PBEsol run on trigonal Zn6S2Se3Te in P3m1 (remark: doubtful: the gap is so narrow that the bands may be inverted) finished: electron band mass = 0.11 m_0